DFT results

compound; space group; system; theory; remark; three-axis-averaged transverse orbital Δρ/ρ(0) at Bℓ = 100 T nm (ℓ the mean free path) [%]; three-axis-averaged transverse orbital Δρ/ρ(0) at Bℓ = 1000 T nm (ℓ the mean free path) [%]; longitudinal orbital MR ratio [ρ(B) − ρ(0)]/ρ(0) at Bℓ = 100 T nm, three-axis mean [%]; longitudinal orbital MR ratio [ρ(B) − ρ(0)]/ρ(0) at Bℓ = 1000 T nm, three-axis mean [%]
YRhGa; Pnma, No. 62; r2SCAN-relaxed structure, b < a < c; HSE06 + Boltzmann transport with a constant mean free path; not checked against measurements; 3.1; 59; 1.7; 29
CaF2-type NiSi2; -; structure optimized with r2SCAN; r²SCAN + Boltzmann transport with a constant mean free path; not checked against measurements; 1.0; 35; 0.65; 12
LuCu2Si2; I4/mmm, No. 139; structure optimized with r2SCAN; r²SCAN + Boltzmann transport with a constant mean free path; not checked against measurements; 0.56; 19; 0.29; 10
V2P; Pnma; r2SCAN structure, axes b < a < c; r²SCAN + Boltzmann transport with a constant mean free path; not checked against measurements; 2.4; 50; 1.3; 23
CaCu5; P6/mmm, No. 191; structure optimized with r2SCAN; HSE06 + Boltzmann transport with a constant mean free path; not checked against measurements; 3.0; 54; 1.4; 22
Pt2Al; Pnma, No. 62; r2SCAN-relaxed structure, b < a < c; r²SCAN + Boltzmann transport with a constant mean free path; not checked against measurements; 1.4; 44; 0.82; 21
Na3Pt4Ge4; I-43m, No. 217; structure optimized with r2SCAN; r²SCAN+SOC + Boltzmann transport with a constant mean free path; not checked against measurements; 2.2; 35; 1.3; 18
W; -; structure optimized with r2SCAN; r²SCAN+SOC + Boltzmann transport with a constant mean free path; not checked against measurements; 0.47; 29; 0.032; 0.83
BaCd11; I41/amd; r2SCAN structure; HSE06 + Boltzmann transport with a constant mean free path; not checked against measurements; 4.4; 73; 2.3; 24
antiperovskite Sc3InN; Pm-3m, No. 221; structure optimized with r2SCAN; r²SCAN+SOC + Boltzmann transport with a constant mean free path; not checked against measurements; 0.18; 9.4; 0.022; 0.79
YRh2; Fd-3m; r2SCAN structure; r²SCAN + Boltzmann transport with a constant mean free path; not checked against measurements; 2.6; 64; 0.75; 13
NiRhAs; P4/nmm, No. 129; structure optimized with r2SCAN; r²SCAN + Boltzmann transport with a constant mean free path; not checked against measurements; 1.2; 42; 1.2; 28
YMgPd; P-62m; r2SCAN structure; r²SCAN + Boltzmann transport with a constant mean free path; not checked against measurements; 3.6; 65; 2.1; 31
fluorite-type PtSn2; Fm-3m, No. 225; structure optimized with r2SCAN; LAK + Boltzmann transport with a constant mean free path; not checked against measurements; 1.0; 37; 0.52; 9.0
LaPt2B; P6_222, No. 180; structure optimized with r2SCAN; r²SCAN+SOC + Boltzmann transport with a constant mean free path; not checked against measurements; 1.4; 46; 0.41; 8.4
Zr3O; R-3c, No. 167; structure optimized with r2SCAN; LAK + Boltzmann transport with a constant mean free path; not checked against measurements; 2.6; 63; 0.96; 12
Rh6Sn5B2; P-62m; r2SCAN structure; r²SCAN+SOC + Boltzmann transport with a constant mean free path; not checked against measurements; 3.3; 81; 1.6; 18
BaRhIn2; Cmcm; r2SCAN structure, axes a < c < b; PBEsol + Boltzmann transport with a constant mean free path; not checked against measurements; 2.6; 58; 1.2; 17
Nb4AlC3 MAX phase; -; structure optimized with r2SCAN; HSE06 + Boltzmann transport with a constant mean free path; not checked against measurements; 1.5; 43; 0.71; 9.1
Pt5ZnAs; P4/mmm; r2SCAN structure; LAK + Boltzmann transport with a constant mean free path; not checked against measurements; 1.6; 36; 0.60; 13
LaPdIn2; Cmcm, No. 63; r2SCAN-relaxed structure, a < c < b; r²SCAN+SOC + Boltzmann transport with a constant mean free path; not checked against measurements; 1.8; 47; 0.74; 15
LaNiSn; Pnma; r2SCAN structure, axes b < c < a; PBEsol + Boltzmann transport with a constant mean free path; not checked against measurements; 2.7; 64; 1.4; 27
B2 ScAg; -; structure optimized with r2SCAN; PBEsol + Boltzmann transport with a constant mean free path; not checked against measurements; 0.97; 22; 0.42; 7.8
ScAgSn; P-62m, No. 189; structure optimized with r2SCAN; r²SCAN + Boltzmann transport with a constant mean free path; not checked against measurements; 1.5; 70; 0.45; 11
Heusler Ni2ScAl; -; structure optimized with r2SCAN; r²SCAN + Boltzmann transport with a constant mean free path; not checked against measurements; 0.78; 24; 0.21; 4.4
Ca3Ir4Si4; I-43m, No. 217; structure optimized with r2SCAN; r²SCAN + Boltzmann transport with a constant mean free path; not checked against measurements; 2.4; 63; 1.6; 32
CsCl-type MgAg; -; structure optimized with r2SCAN; LAK + Boltzmann transport with a constant mean free path; not checked against measurements; 0.45; 16; 0.17; 6.6
CrB-type HfAl; Cmcm; r2SCAN structure, axes a < c < b; r²SCAN + Boltzmann transport with a constant mean free path; not checked against measurements; 1.1; 30; 0.56; 11
Hf3Cu4Si4; Immm, No. 71; r²SCAN geometry, a < b < c setting; r²SCAN+SOC + Boltzmann transport with a constant mean free path; not checked against measurements; 1.3; 45; 0.66; 17
SrCu2Sb2; P4/nmm; r2SCAN structure; r²SCAN + Boltzmann transport with a constant mean free path; not checked against measurements; 3.9; 130; 0.56; 8.4
ZrGeTe; P4/nmm, No. 129; structure optimized with r2SCAN; r²SCAN+SOC + Boltzmann transport with a constant mean free path; not checked against measurements; 3.7; 120; 2.7; 54
CaPdPb; P-62m; r2SCAN structure; HSE06 + Boltzmann transport with a constant mean free path; not checked against measurements; 1.7; 32; 0.78; 11